{"compound": "Ta₃W", "space_group": "P4/mmm, No. 123", "method": "r²SCAN", "superconducting transition temperature for μ* = 0.10 [K]": 5.3, "superconducting transition temperature for μ* = 0.16 [K]": 2.7}
{"compound": "SrPd", "space_group": "Cmcm, No. 63", "method": "r²SCAN", "superconducting transition temperature for μ* = 0.10 [K]": 0.00, "superconducting transition temperature for μ* = 0.16 [K]": 0.00}
{"compound": "CaScPt₂", "space_group": "P4/mmm, No. 123", "method": "PBEsol with spin–orbit coupling", "superconducting transition temperature for μ* = 0.10 [K]": 0.00, "superconducting transition temperature for μ* = 0.16 [K]": 0.00}
{"compound": "VW4Si10", "space_group": "I4/mmm", "method": "r²SCAN", "superconducting transition temperature for μ* = 0.10 [K]": 0.00, "superconducting transition temperature for μ* = 0.16 [K]": 0.00}
{"compound": "Sr₃In₅", "space_group": "Cmcm, No. 63", "method": "r²SCAN", "superconducting transition temperature for μ* = 0.10 [K]": 0.00, "superconducting transition temperature for μ* = 0.16 [K]": 0.00}
{"compound": "GaTi₄N₃", "space_group": "P6₃/mmc, No. 194", "method": "r²SCAN", "superconducting transition temperature for μ* = 0.10 [K]": 0.00, "superconducting transition temperature for μ* = 0.16 [K]": 0.00}
{"compound": "ZrRh₄Zn₂Al", "space_group": "P4/mmm, No. 123", "method": "r²SCAN", "superconducting transition temperature for μ* = 0.10 [K]": 0.00, "superconducting transition temperature for μ* = 0.16 [K]": 0.00}
{"compound": "CaRhIn", "space_group": "Pnma, No. 62", "method": "r²SCAN", "superconducting transition temperature for μ* = 0.10 [K]": 0.00, "superconducting transition temperature for μ* = 0.16 [K]": 0.00}
{"compound": "CuAl2-type Ta₂Ni", "method": "r²SCAN", "superconducting transition temperature for μ* = 0.10 [K]": 2.6, "superconducting transition temperature for μ* = 0.16 [K]": 0.94}
{"compound": "LaYMg₂Ag₄", "space_group": "R3̄m, No. 166", "method": "r²SCAN", "superconducting transition temperature for μ* = 0.10 [K]": 2.6, "superconducting transition temperature for μ* = 0.16 [K]": 1.4}
{"compound": "SrIrGa6", "space_group": "P4/mmm", "method": "PBEsol with spin–orbit coupling", "superconducting transition temperature for μ* = 0.10 [K]": 1.5, "superconducting transition temperature for μ* = 0.16 [K]": 0.49}
{"compound": "SrGaGe", "space_group": "P63/mmc", "method": "r²SCAN", "superconducting transition temperature for μ* = 0.10 [K]": 4.6, "superconducting transition temperature for μ* = 0.16 [K]": 2.6}
{"compound": "CrP₂", "space_group": "C2/m, No. 12", "method": "r²SCAN", "superconducting transition temperature for μ* = 0.10 [K]": 0.00, "superconducting transition temperature for μ* = 0.16 [K]": 0.00}
{"compound": "Th3P4-type La₃Se₄", "method": "r²SCAN", "superconducting transition temperature for μ* = 0.10 [K]": 14, "superconducting transition temperature for μ* = 0.16 [K]": 11}
{"compound": "B2 RhAl", "space_group": "Pm3̄m, No. 221", "method": "r²SCAN", "superconducting transition temperature for μ* = 0.10 [K]": 0.00, "superconducting transition temperature for μ* = 0.16 [K]": 0.00}
{"compound": "Ti₄SiN₂", "space_group": "Cmcm, No. 63", "method": "r²SCAN", "superconducting transition temperature for μ* = 0.10 [K]": 1.4, "superconducting transition temperature for μ* = 0.16 [K]": 0.19}